Computed values

DFT (r2SCAN) run on grain-boundary Si in bcc W, S3 (112)[1-10] symmetric tilt boundary, ground-state solute position, one solute per 0.74 nm² of boundary finished: shortest Si-W distance from the solute = 2.66 angstrom, Bader charge of the Si solute = -0.44 e, silicon solute atomic volume from Voronoi analysis = 15.9 Å³